DFT results

LiBN2H6 [C2, no. 5] by HSE => total magnetic moment per atom 0.00 μB per atom
Zr2VGa3 [P63/mmc] by r²SCAN => total magnetic moment per atom 0.34 μB per atom
RbPF6 [Pnnm, no. 58] by GGA-PBE => total magnetic moment per atom 0.00 μB per atom
Mn2MgLiTe4 [I-42m, no. 121] by GGA-PBE => total magnetic moment per atom 0.00 μB per atom
NaLiBa2F6 [I4/m] by r²SCAN => total magnetic moment per atom 0.00 μB per atom
Th7Ge3 [P63mc] by LDA => total magnetic moment per atom 0.00 μB per atom
TaInO3 [Pm-3m, no. 221] by r²SCAN => total magnetic moment per atom 0.00 μB per atom
Ru2CuNaO6 [C2/m, no. 12] by r²SCAN+rVV10 => total magnetic moment per atom 0.00 μB per atom
CrMn2O4 spinel [Fd-3m, no. 227] by r²SCAN (remark: the magnetic order is undecided) => total magnetic moment per atom 0.29 μB per atom; vs expt.: CrMn2O4 (spinel): saturation moment per atom 0.154 μB
Pt5LaAs [P4/mmm, no. 123] by GGA-PBE => total magnetic moment per atom 0.00 μB per atom
LaOBr [P4/nmm, no. 129] by r²SCAN+D3 => total magnetic moment per atom 0.00 μB per atom
Ti5MgCs2O12 [C2, no. 5] by r²SCAN+rVV10 => total magnetic moment per atom 0.00 μB per atom